Computed values

When a neutral Cd vacancy in KAuCd2 (Cmcm) (Cd-rich) is calculated with DFT-r2SCAN, the energy of formation is 0.60 eV.
When the (112) surface of Pd4Se (P-421c) is calculated with DFT-r2SCAN, the r2SCAN E_ads(H2O, molecular) is -0.48 eV.
When ThRu3Si2 (P6/mmm) is calculated with DFT-r2SCAN, the crystallographic density D_x is 10.00 g/cm^3, the energy relative to competing phases is 56 meV atom⁻¹, the cohesion energy is 6.47 eV atom⁻¹ and the DOS at E_F is 0.52 per eV per atom.
We ran r2SCAN+rVV10 on a (111) slab of Cs2LiSbCl6 (Fm-3m) and found that its VBM depth below vacuum is 5.65 eV.